{"formula": "Ac₄CoCl₅ (actinium cobalt chloride)", "sg": "Immm", "case": "(100) slab, 6.0 Å thick film", "xc": "r2SCAN+rVV10", "WF [eV]": 2.53}
{"formula": "Cr3Ge", "sg": "Pm-3n", "case": "Ni substituting for Cr, 1 in 24", "xc": "PBEsol", "DOS within ~0.4 eV of E_F [states/eV per atom]": 0.830}
{"formula": "NbRhSb (niobium rhodium antimonide)", "sg": "F4̄3m", "case": "(110) slab, 8.7 Å thick film", "xc": "PBEsol", "E_vac − E_CBM [eV]": 4.45}
{"formula": "AuGeP₂ (110) surface", "sg": "I4̄2d", "case": "3.9 Å thick film", "xc": "PET-OMat-S (machine-learned potential)", "surface energy σ [J m-2]": 0.51}
{"formula": "La₃Pt₄Ge₂ (lanthanum platinum germanide)", "sg": "C2/m", "case": "(010) slab, 4.3 Å thick film", "xc": "vdW-DF-cx", "WF [eV]": 3.05}
{"formula": "2H-ScCuO2", "sg": "P63/mmc", "case": "Mn substituting for Sc, 1 in 8", "xc": "PBEsol", "total spin magnetic moment of the cell [Bohr magnetons]": 3.999, "largest on-site spin moment [Bohr magnetons]": 3.651}
{"formula": "InAl₃P₄ (indium aluminum phosphide)", "sg": "Pm", "case": "neutral In antisite on the P site (site 1 of 4), simulation box of 32 atoms", "xc": "r2SCAN", "total spin magnetic moment of the cell [Bohr magnetons]": 2, "largest on-site spin moment [Bohr magnetons]": 0.247}
{"formula": "Ca₂Ag intermetallic", "sg": "I4/mmm", "case": "Li replacing Ag, substitution level 1/9", "xc": "HSE06", "ΔE_sub [eV]": 0.56}
{"formula": "MoIr₂ intermetallic", "sg": "I4₁/amd", "case": "(001) slab, 11.5 Å thick film", "xc": "rev-vdW-DF2", "WF [eV]": 5.32}
{"formula": "La₄PdPt₃P₂As₂O₄", "sg": "Fmm2", "xc": "PBEsol", "volume per atom [Å³/atom]": 17.8}
{"formula": "TiVCoAl intermetallic", "sg": "F4̄3m", "case": "(110) slab, 4.2 Å thick film", "xc": "r2SCAN+rVV10", "surface energy σ [J m-2]": 2.46}
{"formula": "α-NbO2", "sg": "I41/a", "case": "neutral H interstitial, 48-atom cell", "xc": "PBEsol", "calculated largest E_g near the Fermi energy [eV]": 0.220, "calculated occupied-unoccupied gap [eV]": 0.000, "measured": "undoped NbO2 (I41/a): band gap 0.88 eV"}